First-principles data

According to RPBE//rev-vdW-DF2, the reaction AlH(CH3)2* + RuF5* → AlH(CH3)2F* + RuF4* on the Al-terminated RuAl(100) surface (remark: this method puts whole depositions too far uphill) has a reaction energy relative to isolated adsorbed species, without coadsorbate interactions of -1.91 eV.